First-principles data

melilite-type Sr2CdGe2OS6 by vdW-DF3-opt2 => calculated band-gap energy 2.2 eV; vs expt.: band gap = 3.13 eV (tetragonal)
Sr3Ga3TaSi2O14 (P321, No. 150) by HSE06 => calculated band-gap energy 5.8 eV
alpha-SnO (P4/nmm) by r²SCANh => calculated band-gap energy 0.8 eV; vs expt.: band gap = 0.7 eV
NaBrO3 (P2_13, No. 198) by MS2 => calculated band-gap energy 5.1 eV; vs expt.: optical gap = 4.85 eV (single crystal, fundamental absorption, indirect transitions, optical absorption)